Calculated properties

crystalline NbTiC2/amorphous Al2O3 interface, with 4.5 O/nm² at the interface by r2SCAN meta-GGA (remark: a learned potential made the glass) => vacuum WF of the gate electrode with the dielectric removed 4.888 eV
crystalline HfC/amorphous HfO2 interface by r2SCAN meta-GGA (remark: a learned potential made the glass) => vacuum WF of the gate electrode with the dielectric removed 3.920 eV, W_sep (unrelaxed) 1.864 J/m^2
crystalline Ta3Lu/amorphous HfO2 interface by r2SCAN meta-GGA (remark: a learned potential made the glass) => vacuum WF of the gate electrode with the dielectric removed 3.880 eV, W_sep (unrelaxed) 3.757 J/m^2
largely disordered Hf3Pt/amorphous ZrO2 interface, with 4.5 O/nm² at the interface by r2SCAN meta-GGA (remark: a learned potential made the glass) => vacuum WF of the gate electrode with the dielectric removed 3.789 eV